Calculated properties

We ran PBE0-D3(BJ) on r2SCAN+rVV10 geometries on one Ar atom in porous OSG (SiCOH) network of composition Si27C18O45H54 with three Si atoms for every two methyl groups (remark: not checked against measurements; the glass is a bond-switching model) and found that its median over 5 cells of the minimum solution energy (relative to the free gas, negative if bound) is -0.18 eV.

We ran r2SCAN on r2SCAN+rVV10 geometries on one CH4 molecule in glassy SiO2 (remark: not checked against measurements; a learned potential made the glass) and found that its median over 5 cells of the minimum solution energy (relative to the free gas, negative if bound) is -0.08 eV.